InGaZnO4 in the amorphous state, Ga atom (with a share of the trapped electrons; neighbours O at 1.84, 1.97 and 2.02 Å; nearest metal Zn at 2.58 Å; 1.48 Å from the defect) at an O vacancy holding one H (charge -1; as H on metal; the missing O was bonded to 1 In and 2 Ga; nearest metals Ga at 1.5 Å, Zn at 1.6 Å, Zn at 2.3 Å, Ga at 2.5 Å and Ga at 3.0 Å) / HSE06 ΔSCF on r²SCAN geometries (remark: not checked against measurements; a learned potential made the glass; metals trap two of the electrons, and in HSE06 such forms are almost never as stable as charge +1; without the cell's charged background, about 0.2 eV higher per unit of positive charge) / ΔBE(Ga 2p) relative to the Ga mean in the defect-free film: -0.55 eV